DFT results

At the r2SCAN+SOC level, FeNiSe₂ (Pnnm) (remark: doubtful) shows an electronic density of states near the Fermi level (within about 0.2 eV) of 0.643 states/eV per atom, a largest on-site spin moment of 2.667 Bohr magnetons and a largest absolute orbital contribution to an atom's magnetic moment of 0.070 Bohr magnetons. According to r²SCAN, Ag₂Cd₂InGa (Pm) (+3.6% biaxial strain in the (001) plane) has an electronic density of states near the Fermi level (within about 0.2 eV) of 0.330 states/eV per atom, an elastic strain energy of 12.46 meV atom⁻¹ and a direction-averaged in-plane stress σip (positive for tension) of 2.458 GPa. At the LDA level, HfMnC (P-62m) (-1.6% biaxial strain in the (0001) plane) shows an electronic density of states near the Fermi level (within about 0.2 eV) of 0.621 states/eV per atom. At the r²SCAN level, hexagonal yttrium disilicide (+1.12% shear strain between [1-100] and [11-20]) shows an electronic density of states near the Fermi level (within about 0.2 eV) of 0.552 states/eV per atom and an average band velocity magnitude at EF of 7.364 10⁵ m/s. According to vdW-DF3-opt1, Zr₃Co₂Cu (P4/mmm) (+1% biaxial strain in the (001) plane) has an electronic density of states near the Fermi level (within about 0.2 eV) of 0.940 states/eV per atom. According to mBEEF, Ti₂HfVN₄ (R3m) (-1.5% biaxial strain in the (0001) plane) has an electronic density of states near the Fermi level (within about 0.2 eV) of 0.485 states/eV per atom, an elastic strain energy of 7.561 meV atom⁻¹ and a direction-averaged in-plane stress σip (positive for tension) of -7.763 GPa. According to r2SCAN+D3(BJ), Ta₂MoS₄Se₂ (P3m1) has an electronic density of states near the Fermi level (within about 0.2 eV) of 0.573 states/eV per atom. At the LDA level, 3R-niobium disulphide (R3m) (+3% uniaxial strain along [11-20], other dimensions held) (remark: doubtful: the average over energy may be far from the value at the Fermi level itself, and can even change the other way) shows an electronic density of states near the Fermi level (within about 0.2 eV) of 0.927 states/eV per atom. At the r²SCAN level, MoZn₂ (Cmcm) shows an electronic density of states near the Fermi level (within about 0.2 eV) of 0.416 states/eV per atom. According to r²SCAN, Ti3NbFe (C2/m) (at 6 GPa) has an electronic density of states near the Fermi level (within about 0.2 eV) of 0.921 states/eV per atom. At the WC level, ZrScRu₇ (Cm) shows an electronic density of states near the Fermi level (within about 0.2 eV) of 1.051 states/eV per atom. At the LDA level, Ca3NiN2O (P4/mmm) (remark: not the ground state) shows an electronic density of states near the Fermi level (within about 0.2 eV) of 0.395 states/eV per atom, a spin polarisation of the electronic states near the Fermi level of -16.48 % and a largest on-site spin moment of 0.774 Bohr magnetons. At the GGA-PBEsol level, CrPt₄NiP (P4/mmm) shows an electronic density of states near the Fermi level (within about 0.2 eV) of 0.875 states/eV per atom, a spin polarisation of the electronic states near the Fermi level of 85.05 %, a Voigt–Reuss–Hill shear modulus of 79.23 GPa, an E_VRH of 214.0 GPa, a C11 of 327.3 GPa and a C12 of 220.5 GPa. At the r²SCAN level, Mn₄Ir₂Co (R3̄m) shows an electronic density of states near the Fermi level (within about 0.2 eV) of 1.198 states/eV per atom, a spin polarisation of the electronic states near the Fermi level of 14.63 % and a largest on-site spin moment of 3.741 Bohr magnetons. At the HSEsol level, La₂InO₂ (I4/mmm) (+1.6% biaxial strain in the (001) plane) shows an electronic density of states near the Fermi level (within about 0.2 eV) of 0.665 states/eV per atom, an elastic strain energy of 4.498 meV atom⁻¹ and a direction-averaged in-plane stress σip (positive for tension) of 1.717 GPa. According to WC, SrCuO2 (Cmcm) (-1.2% uniaxial strain along [001]) has an electronic density of states near the Fermi level (within about 0.2 eV) of 0.170 states/eV per atom, an elastic strain energy of 1.300 meV atom⁻¹ and a longitudinal stress in uniaxial tension (+) or compression (−) of -2.428 GPa.